First-principles data

PET-OMat-S (machine-learned potential) predicts that C2 Nb1 Ta1 (space group Cm) (uniaxial strain ∥ [001]: +0.5%) has a strain energy of 0.366 meV atom⁻¹ and a tension-positive uniaxial stress of 1.982 GPa.
PET-OMat-S (machine-learned potential) predicts that Hf2GeSiO8 (space group Cmm2) (+1.8% shear strain between [001] and [100]) has a strain energy of 1.221 meV atom⁻¹ and a tangential stress of 2.029 GPa.
rev-vdW-DF2 predicts that S3 Se1 Sn4 (space group Imm2) (uniaxial strain ∥ [100]: -2%) has a strain energy of 2.151 meV atom⁻¹ and a tension-positive uniaxial stress of -1.334 GPa.
PET-OMAD-S (machine-learned potential) gives As1 In3 P1 Sb1 (space group Imm2) (+0.75% biaxial strain parallel to (001)) a strain energy of 0.616 meV atom⁻¹ and a half-trace of the in-plane stress tensor (compression negative) of 0.453 GPa.
GFN1-xTB (tight binding) gives Al1 Ga2 P3 (space group P3m1) (uniaxial strain ∥ [1-100]: +2.4%) a strain energy of 3.940 meV atom⁻¹ and a tension-positive uniaxial stress of 2.401 GPa.
CHGNet 0.3.0 (machine-learned potential) gives anatase TiO2 (space group I41/amd) (+0.8% biaxial strain parallel to (100)) a strain energy of 0.868 meV atom⁻¹ and a half-trace of the in-plane stress tensor (compression negative) of 1.412 GPa.
PET-OMAD-S (machine-learned potential) predicts that InYAl2N4 (space group P-42m) (+0.5% biaxial strain in the (110) plane) has a strain energy of 0.576 meV atom⁻¹ and a half-trace of the in-plane stress tensor (compression negative) of 1.381 GPa.
PBEsol gives Ge6 Si5 Sn1 (space group Pmm2) (uniaxial strain ∥ [100]: -1.5%) a strain energy of 2.205 meV atom⁻¹ and a tension-positive uniaxial stress of -2.078 GPa.